With r²SCAN on r²SCAN+rVV10 geometries, we obtain for a surface Hf atom (bonded to 4 O, 2 F and H; 1.1 Å below the adsorbate-free surface's top heavy atom) beside intact adsorbed SiH4 on fluorinated m-HfO2(001) with 7.6 bridging F/nm² (θ = 0.95 nm⁻²) (remark: one of several forms of this termination; the surface is metastable, as it has a lower form) a Bader charge on Hf in the ground state of 2.63 e and a Bader charge on core-ionised Hf, counting the hole's positive charge of 2.79 e.